Q: What does r²SCAN+rVV10 give for the reaction Al(dmae)* + F* + Hdmae(g) → Al(dmae)2* + HF(g) (dmae = 2-dimethylaminoethoxide) at a top Al atom (originally bonded to 3 F and 3 O) on fluorinated α-Al2O3(0001), with 10.2 F per nm² (in a rebuilt form of the surface, 1.37 nm² cell) (remark: not checked against measurements; the surface has many rebuilt forms, and lower ones may exist)?
A: The ΔE_rxn for the ligand-uptake step is -0.52 eV.

Task: estimate the HSE06 on r²SCAN geometries result for Mg on Al's site at the Sb core of the 30° Shockley partial in AlSb in F-43m (Burgers vector 1/6⟨112⟩, line along ⟨110⟩, glide plane (111), core structure: glide set, with its core atoms paired along the line, one defect per 17.5 Å of line) (remark: the same calculation in r2SCAN missed its lab check in Si; includes the potential of a charged line, which depends on the cell).
Answer: dislocation binding energy for a Fermi level 0.14 eV above the valence band maximum, positive if attractive 0.47 eV and dislocation binding energy for a Fermi level 1.01 eV above the valence band maximum, positive if attractive 0.47 eV

Task: estimate the r²SCAN ΔSCF on r²SCAN+rVV10 geometries result for a surface Zr atom (bonded to 6 O, and to F of the adsorbate; 1.6 Å below the adsorbate-free surface's top heavy atom) beside intact adsorbed octafluorocyclobutane on hydroxylated monoclinic ZrO2(-111), with 4.5 bridging OH per nm² (coverage 0.75 per nm²) (remark: its lab check passed, but had no case like this; less sure for a transition metal in a compound).
Answer: zirconium 3d5/2 core-electron binding energy shift (ΔCEBE) from the same level in the substrate -0.23 eV, initial-state term of ΔEB(Zr 3d5/2) relative to the substrate line -0.33 eV and final-state relaxation term in BE(Zr 3d5/2) − BE(substrate Zr 3d5/2) 0.10 eV

Task: estimate the B3LYP-D4/C-PCM result for the initial TS of Si-N bond breaking in Si(NHSiH₃)(NH₂)₂-NH₂ (silicon nitride cluster model) by HF₂⁻ in the presence of NH₄⁺ in aqueous solution (3 further explicit waters, etchant at 1 mol/L, its parts already together, associative path; at this point: Si-F forms).
Answer: Si–N distance to the leaving group 1.851 Å, imaginary frequency magnitude 105 cm-1, incipient Si–F bond length 2.404 Å and angle between the incoming and leaving groups at the reaction center 75 degrees

Q: What does DD-r²SCAN give for a tin atom occupying a gallium lattice site neighboring the arsenic vacancy in gallium arsenide (M_tot = 0 μ_B at q = +2, M_tot = 1 μ_B at q = +1) (remark: one charge is never the lowest (negative U); such values missed their lab check)?
A: The energy released on relaxing charge state +2 from the equilibrium geometry of charge state +1 to its own is 0.35 eV, the S (q = +2, from the q = +1 geometry) is 30, the accepting-mode phonon energy ħΩ for charge state +2, along the +2/+1 configuration coordinate is 11 meV, the energy released on relaxing charge state +1 from the equilibrium geometry of charge state +2 to its own is 0.48 eV, the S (q = +1, from the q = +2 geometry) is 36 and the accepting-mode phonon energy ħΩ for charge state +1, along the +2/+1 configuration coordinate is 13 meV.

Task: estimate the DFT (r2SCAN) result for an O atom (neighbours Ga at 1.86 Å (which has 3 O), Ga at 1.90 Å (4 O), In at 2.48 Å (5 O); 3.23 Å from the defect) at an O vacancy holding one H (charge 0; as H on metal; the missing O was bonded to 1 In, 2 Ga and 1 Zn; nearest metals Ga at 1.9 Å, Zn at 2.1 Å, Ga at 2.5 Å, In at 2.7 Å and Ga at 3.3 Å) in amorphous multicomponent oxide with In, Ga and Zn cations in a mole ratio of 2:3:1 (remark: not checked against measurements; a learned potential made the glass; it may ionize in a larger cell; this form is never the stable one in HSE06).
Answer: oxygen-17 isotropic hyperfine coupling (HFC) -102 MHz, principal ¹⁷O HFCC (smallest in magnitude) -89.0 MHz, intermediate-magnitude principal component of the oxygen-17 hyperfine interaction -90.0 MHz and largest-magnitude principal value of the ¹⁷O hyperfine tensor -128 MHz

Task: estimate the DFT (r2SCAN) result for Ge dissolved in trimolybdenum silicide in #223 (rich limits from the elemental reference phases or the onset of spontaneous vacancy formation, neglecting secondary compound phases) (remark: not checked against measurements; this route is in doubt).
Answer: Q_int (equilibrium, Mo-rich, from the most stable site) 8.33 eV and Q_int (equilibrium, Si-rich, from the most stable site) 7.01 eV

Task: estimate the r²SCAN+rVV10 result for Fe4 cluster on Cu(100) (most stable structure located, not reacted with the substrate) (remark: this method missed its lab check).
Answer: average adatom–adatom binding energy per atom of the cluster, isolated-adatom reference (positive = attractive) 0.63 eV, energy to remove one atom from the cluster as an isolated adatom 1.05 eV, energy per atom relative to the bulk metal 1.08 eV, Eb/n relative to isolated gas-phase atoms (positive = bound) 3.81 eV and dissociation energy into adsorbed 2-atom and 2-atom clusters 1.29 eV

Task: estimate the B3LYP-D4/C-PCM with 12 explicit outer waters result for the aqueous [Cu(C₂H₂N₃)(C₂H₃N₃)(H₂O)₃]⁺ ion (square pyramidal, doublet, ligand bound by 2 ring N, protonated at ring N; ligand, in any protonation state: 1,2,4-triazole).
Answer: average Cu–N bond distance to the ligand ring 1.996 Å, d_avg(Cu–OH₂) 2.113 Å, number of hydrogen bonds donated to outer-sphere water molecules 6 and number of solute–outer water hydrogen bonds with the solute as acceptor 3

Q: What does rev-vdW-DF2 give for BH* dissociation to B* and H* on the Rh(100) surface (remark: not checked against measurements)?
A: The reaction energy relative to isolated adsorbed species, without coadsorbate interactions is -0.35 eV.

Task: estimate the DFT (r2SCAN) result for one Cl atom captured by the N monovacancy in TiAlN₂ in #141 (Cl with 3 Al, 3 Ti, 2 N neighbours, energy includes forming the N vacancy, Cl source HCl with H₂ as by-product, removed N to the pure element) (remark: not checked against measurements).
Answer: heat of solution without zero-point correction 6.23 eV and solution energy E_sol including zero-point energy 6.25 eV

Q: What does optB88-vdW on rev-vdW-DF2 geometries give for an ordered monolayer of the phosphonic acid C11H26NO3P (R-PO(OH)2 → RPO3H* + H*, R = 11-aminoundecyl, H* on a surface anion) on bare wurtzite ZnO(10-10) (2.98 molecules per nm², 1 per cell) (remark: this kind of calculation missed its lab check; such changes were mostly too negative)?
A: The work function change upon coating (vacuum level shift, no band bending) is -1.37 eV.

Task: estimate the DFT (PBEsol) result for the band of the umbrella of CH3 bonded to Al and Ir (one mode per cell) at the reacting site before the step Cl* + AlMe2* → AlMe2Cl (earlier: AlMe2Cl monomer dissociates at its bond to Cl) on adsorbate-free Ir(111) (in-plane cell area of 1.0 nm²) (remark: such values missed their lab check in r2SCAN+rVV10).
Answer: ω_harm 1183 cm-1

Q: What does HISS give for missing O atom with N added, near the boundary of amorphous HfO₂ on amorphous InGa₃Zn₂O₈ (1.4 Å deep in a-InGa₃Zn₂O₈, measured from interface 1) (remark: one site in one model; includes a wider rearrangement of the stack; not checked against measurements)?
A: The energy released on binding a free N atom, with the defect in charge state +1 both before and after is 3.76 eV, the energy released on binding a free N atom, with the defect in charge state 0 both before and after is 2.34 eV and the N binding energy with EF at the conduction band edge of a-InGa₃Zn₂O₈ (free-atom reference, positive = bound) is 3.42 eV.

Q: What does DFT (r2SCAN) give for the W_Mo-O_i pair in molybdenum in #229 (108-site cell, d_pair = 3.54 Å, 2 host neighbors in common, CN(O–Mo) = 6) (remark: not checked against measurements)?
A: The binding energy of the complex (positive if association is favoured) is -0.017 eV.

Q: What does RPBE//rev-vdW-DF2 give for the reaction Hf(CH3)(Cp)* → Hf(Cp)* + CH3* on Si-terminated HfSi(210) (axes b < c < a)?
A: The ETS − EIS, with the adsorbed reactant as initial state is 1.39 eV.